Simulation summary

crystal	space group	case	functional	remark	electron effective mass m* [mₑ]
ordered NaTa₀.₅Nb₀.₅O₃	Pmm2	P = 6 GPa	GGA-PBEsol	doubtful	0.40